clean TiN(100) versus NH$_2$/NH-terminated amorphous Si$_3$N$_4$ (4.3 and 4.3 nm⁻², respectively), initial uptake of bis(cyclopentadienyl)nickel with no inhibitor, p$_{precursor}$ = 10 Pa
functional: transition-state theory on rev-vdW-DF2//r2SCAN+rVV10 (no better than guessing on published processes)
remark: this method missed its lab check on sticking probabilities; first steps on ideal surfaces, not a film's selectivity; one patch of a glass that a learned potential made; the slab has a lower form; this approach missed its lab check on selectivity; uptake on Si3N4 may be too low; uptake on TiN(100) may be too high
orders of magnitude in uptake-rate ratio, TiN(100) over Si$_3$N$_4$, at 150 °C: 12.4
orders of magnitude in uptake-rate ratio, TiN(100) over Si$_3$N$_4$, at 250 °C: 11.2
orders of magnitude in uptake-rate ratio, TiN(100) over Si$_3$N$_4$, at 350 °C: 10.4